Calculated properties

When Ga4PAs2Sb (P3m1) is calculated with GGA-PBEsol, the formation energy is -0.23 eV/atom.
When Ta3WVC5 (R3m) is calculated with r²SCAN (remark: doubtful: it includes the strain energy of another functional's geometry), the formation energy is -0.49 eV/atom.
We ran LDA on monoclinic Hf3ZrN4 (C2/m, no. 12) and found that its formation energy is -2.42 eV/atom.
When hexagonal LaPd5 (P6/mmm, no. 191) is calculated with GGA-PBEsol, the formation energy is -0.55 eV/atom.